| Crystal | Case | Method | Mean length of the stretching bonds [Å] | Cartesian force constant between the bond's two atoms (along the bond) [eV/Å²] | Hydrogen-bond length from H to Br [Å] |
|---|---|---|---|---|---|
| α-cristobalite SiO₂(101) surface with 4.9 single silanol groups per nm² | band of the O-H stretch of weakly hydrogen-bonded OH bonded to Si (the lower in wavenumber of 2 such; one mode per cell) at the reacting site before the step O-HfBr3* + NH3 → O-HfBr2(NH2)* + HBr (earlier: HfBr4 binds at O-H and loses Br as HBr), in-plane cell area of 1.6 nm² | r2SCAN+rVV10 | 0.969 | 45.1 | 2.40 |